We ran r2SCAN+rVV10 on Li$_{5}$InSe$_{4}$ [P2$_{1}$/m] and found that its hydrogenic donor binding energy is 27.6 meV, its donor Bohr radius is 17.4 angstrom and its total (electronic + ionic) dielectric constant ε$_{0}$ for screening of a point charge is 14.9.

We ran r2SCAN+rVV10 on In$_{2}$GaSb$_{3}$ [I$\bar{4}$m2] and found that its D$_{calc}$ is 5.65 g/cm3, its E$_{compound}$ − E$_{competing}$ phases is 14 meV/atom and its E$_{coh}$ per atom is 2.97 eV/atom.

When Mn$_{8}$Ge [Fmmm] is calculated with r2SCAN meta-GGA, the maximum magnetic moment on an individual atom is 3.81 μB, the magnetization is 0.00 T and the absolute value of the spin polarization at E$_{F}$ is 0.00 %.

When SrAlAs [Pnma] is calculated with r2SCAN meta-GGA, the formation energy from the elements is -0.93 eV/atom.

We ran r2SCAN meta-GGA on Cu$_{2}$HgGeSe$_{2}$S$_{2}$ [C2] and found that its formation energy from the elements is -0.34 eV/atom.

When Nd5AsS4 [I4/m] is calculated with r2SCAN meta-GGA, the D$_{calc}$ is 6.24 g/cm3, the E$_{compound}$ − E$_{competing}$ phases is 0 meV/atom and the DOS at the Fermi level is 0.43 per eV per atom.

We ran r2SCAN meta-GGA on a Hf$_{3}$InN(023) slab [Cmcm] and found that its surface energy σ is 1.93 J/m2.

We ran the study of a defect in HSE06 (with r2SCAN's lattice and size correction) on a Ge-on-Al substitution in hexagonal strontium monoaluminate [P6$_{3}$] and found that its donor level below the CBM (HSE06) is 1.48 eV, its acceptor transition level of the defect above the valence band maximum (HSE06) is 4.36 eV and its HSE06-calculated depth ΔE of the deepest defect level from the closer of E$_{c}$ and E$_{v}$ is 1.48 eV.